DFT results

Au1 Cl2 K1 (space group R-3m, rhombohedral)
functional: r2SCAN+rVV10
average atomic basin volume of potassium from Bader analysis: 21.4 Å³
average atomic basin volume of gold from Bader analysis: 40.5 Å³
average atomic basin volume of chlorine from Bader analysis: 34.7 Å³